Computed values

r²SCAN run on tetragonal Cs2InCl5 in P4/mmm, No. 123, uniaxial strain ε = +1% along [100] (remark: doubtful) finished: harmonic mean of the directional hole effective masses = 1.818 m_e
MS2 run on cubic Sn3As4 in P-43m, No. 215, 2 GPa finished: atomic volume = 26 Å³/atom
PBEsol run on K4Li2AlGaP4 in I222, -0.75% biaxial strain in the (001) plane finished: atomic volume = 22 Å³/atom
rVV10 run on CS2 in P42/mnm, at 0.5 GPa finished: minimum optical phonon frequency ω_min at the Γ point (imaginary modes negative) = 63.33 cm^-1
r2SCAN+D3(BJ) run on rhombohedral In3GaSe3S in R3m, No. 160 finished: harmonic mean of the directional hole effective masses = 0.267 m_e
HSE06 run on ZnBi2O4 in C2/m finished: density ρ = 8.035 g/cm³, ⟨dNN⟩ = 2.037 Å, a-axis lattice constant = 11.35 Å, cell parameter along the b axis = 3.456 Å, c-axis length = 6.474 Å, cell angle beta (conventional cell) = 117.0 degrees
r²SCAN run on Cs2SnCl5Br in I4mm finished: atomic volume = 33 Å³/atom
MACE-MPA-0 (machine-learned potential) run on tetragonal TiNi5Cu2 in I4/mmm, No. 139, (001)-plane biaxial strain: +0.8% finished: strain energy = 0.806 meV/atom, avg. in-plane stress (+ = tension) = 1.363 GPa
PBEsol run on tetragonal MgY3Ga2 in P4/mmm, No. 123 finished: C33 = 76.16 GPa, C44 = 55.57 GPa, Poisson's ratio (Hill) = 0.266, polycrystalline longitudinal sound velocity = 4.540 km/s, transverse sound velocity vt of the polycrystalline aggregate = 2.564 km/s, ΘD (elastic) = 297.2 K
r²SCAN run on trigonal InCdGaF6 in P312, No. 149 finished: a-axis lattice constant = 5.633 Å, c-axis length = 5.565 Å, density ρ = 4.462 g/cm³, ⟨dNN⟩ = 2.040 Å
PBEsol run on orthorhombic BeHgCuSe3 in Imm2, No. 44 finished: atomic volume = 21 Å³/atom
r²SCAN run on cubic NaCaTlGe in F-43m, No. 216 finished: atomic volume = 25 Å³/atom